Calculated properties

According to rev-vdW-DF2, adsorbed CHC on Ru(0001) with preadsorbed O at 11.8 atoms/nm² (slab cell with a surface area of 1.02 nm²) has a net QTAIM charge on the adsorbate of -0.41 e, a ΔΦ_ads of -0.44 eV and a highest adsorbate normal-mode frequency (harmonic approximation) of 3165 cm^-1. At the rev-vdW-DF2 level, CHCHCHCHCCH(ads) on Mo(111) shows a net QTAIM charge on the adsorbate of -2.23 e, an adsorption-induced work function shift Δφ for a surface area of 1.2 nm² per adsorbate of -0.21 eV and a highest adsorbate normal-mode frequency (harmonic approximation) of 3035 cm^-1.